Simulation summary

When the (110) surface of FePd8 (I4/mmm) (11.6 Å film) is calculated with DFT (r2SCAN), the magnetic moment is 0.7 Bohr magnetons per atom.

When BaAuZn2Ga (Fmm2) is calculated with HISS, the calculated energy gap is 0.0 eV.

When Rh4Cu (I4/m) is calculated with rev-vdW-DF2 (remark: doubtful: it includes the strain energy of another functional's geometry), the ΔEf is 0.0 eV atom⁻¹.

When V3Au2 (I4/mmm) is calculated with r2SCAN+SOC, the calculated energy gap is 0.0 eV.